Computed values

Al4 Co1 Ni1 Ru2 in P4/mmm, Pd_Ru defect (site 1 of 2), 1 out of 8 | MS-PBEl | density of states within about 0.4 eV of the Fermi level: 0.248 states/eV per atom